Calculated properties

crystal, space group, method, mean atomic volume [Å^3/atom]
Sr₂YSbO₆, P2₁/c, r2SCAN+rVV10, 13.9
CoSi3P3, P21, r2SCAN+rVV10, 15.2
Tb4GeSi3, Pmm2, r²SCAN, 22.1
ZnC₂S₂O₆F₆, R-3, HSE06+D3, 13.1
Cu2SiSe3, Cc, HSEsol, 20.3
Rh₃CuAl₂, P4/mmm, r²SCAN, 13.0
ZrSnO₄, P2/c, r2SCAN0, 12.0
ordered Mg₀.₄Zn₀.₆Se₀.₂S₀.₈, Imm2, r²SCAN, 21.4